Crystal & Symmetry & Theory & Cell volume per atom [Å³ per atom] \\
\hline
SrHg$_{2}$In & Cmcm & r²SCAN+rVV10 & 26.7 \\